Computed values

RPBE + transition-state theory with r2SCAN vibrations predicts that the Al vacancy on the Al-terminated (110) surface of C2/m CuAl (ideal cut, lowest-energy termination, cell with β = 125°) (remark: the same calculation in r2SCAN missed its lab check on pure metals' adatoms; a lower form of the defect may exist; this ideal face wouldn't be stable in equilibrium; the path runs obliquely to this direction) has a log10 of the defect diffusivity along [1-10] in cm²/s at 300 °C of -7.5, a lg(δD) for surface mass transport parallel to [1-10], δD in cm³/s, T = 100 °C, stoichiometric crystal of -21.6, a lg(δD) for surface mass transport parallel to [1-10], δD in cm³/s, T = 300 °C, stoichiometric crystal of -17.3 and a lg(δD) for surface mass transport parallel to [1-10], δD in cm³/s, T = 400 °C, stoichiometric crystal of -16.2. HSE06-D3(BJ)//r2SCAN+rVV10 predicts that the reaction [C4H10O3P]* + Mo(PhEt)2 → [C4H10O3P]Mo(PhEt)* + PhEt (Mo(PhEt)2 = bis(ethylbenzene)molybdenum) at a full inhibitor layer of butylphosphonic acid (bound by BuPO3H2 + OH* → PC4H10O3* + H2O; 3.4 per nm²), less one molecule per cell, on a-SiO2 with a surface OH coverage of 4.1 per nm² (1.45 nm² cell) (remark: not checked against measurements; one patch of a glass that a learned potential made; the slab has a lower form) has a reaction energy from the separated reactants to the separated products of 2.50 eV.